A dilute Re dopant in Ta<sub>11</sub>ReGe<sub>24</sub> (C222) was studied in DFT-r2SCAN, where its solution energy E<sub>sol</sub> of the solute equals 0.85 eV, its enthalpy of solution of the dopant at saturation equals 1.20 eV, its volume change per dopant atom equals -4.1 Å3 and its solute-vacancy binding energy equals 0.35 eV.

A dilute Sb solute in Ta48Ge15Sb (P1) was studied in DFT-PBEsol, where its solution energy E<sub>sol</sub> of the solute equals 0.28 eV, its enthalpy of solution of the dopant at saturation equals 0.89 eV, its volume change per dopant atom equals 7.2 Å3 and its solute-vacancy binding energy equals 0.76 eV.

Within DFT-r2SCAN, a dilute Cr dopant in Ta<sub>48</sub>CrSi<sub>15</sub> (P1) (remark: with the Cr on Ta) is found to have a solution energy E<sub>sol</sub> of the solute of 1.01 eV, an enthalpy of solution of the dopant at saturation of 1.01 eV, a volume change per dopant atom of -3.5 Å3 and a solute-vacancy binding energy of 0.34 eV.

Within DFT-r2SCAN, a dilute Sb solute in Cu24Al7Sb (Imm2) is found to have a solution energy E<sub>sol</sub> of the solute of 0.79 eV, an enthalpy of solution of the dopant at saturation of 0.79 eV, a volume change per dopant atom of 9.3 Å3 and a solute-vacancy binding energy of 0.40 eV.

A dilute Sb dopant in Mo<sub>8</sub>Si<sub>15</sub>Sb (P4mm) was studied in DFT-r2SCAN, where its solution energy E<sub>sol</sub> of the solute equals 1.76 eV, its enthalpy of solution of the dopant at saturation equals 1.76 eV and its volume change per dopant atom equals 9.4 Å3.

A dilute In solute in Y16InSi11 (P-4) was studied in DFT-r2SCAN, where its solution energy E<sub>sol</sub> of the solute equals -0.24 eV, its enthalpy of solution of the dopant at saturation equals 0.66 eV and its volume change per dopant atom equals 9.8 Å3.

A dilute Hf dopant in HfV<sub>15</sub>B<sub>16</sub> (Pmm2) was studied in DFT-r2SCAN, where its solution energy E<sub>sol</sub> of the solute equals 0.14 eV, its enthalpy of solution of the dopant at saturation equals 1.20 eV, its volume change per dopant atom equals 7.8 Å3 and its solute-vacancy binding energy equals 0.21 eV.

A dilute Sb solute in Y7Ga16Sb (P6/mmm) was studied in DFT-r2SCAN, where its solution energy E<sub>sol</sub> of the solute equals -0.32 eV, its enthalpy of solution of the dopant at saturation equals 0.99 eV, its volume change per dopant atom equals 8.4 Å3 and its solute-vacancy binding energy equals 1.18 eV.

Within DFT-r2SCAN, a dilute Er solute in ErMo15C8 (P1) is found to have a solution energy E<sub>sol</sub> of the solute of -0.03 eV, an enthalpy of solution of the dopant at saturation of 1.19 eV and a volume change per dopant atom of 7.5 Å3.

A dilute Pb solute in Cu24Al7Pb (Fm-3m) was studied in DFT-r2SCAN, where its solution energy E<sub>sol</sub> of the solute equals 1.66 eV, its enthalpy of solution of the dopant at saturation equals 1.66 eV, its volume change per dopant atom equals 11.9 Å3 and its solute-vacancy binding energy equals 0.45 eV.

A dilute Sc dopant in ScMo<sub>26</sub> (Im-3m) was studied in DFT-r2SCAN, where its solution energy E<sub>sol</sub> of the solute equals -0.14 eV, its enthalpy of solution of the dopant at saturation equals -0.14 eV, its volume change per dopant atom equals 2.7 Å3 and its solute-vacancy binding energy equals 0.10 eV.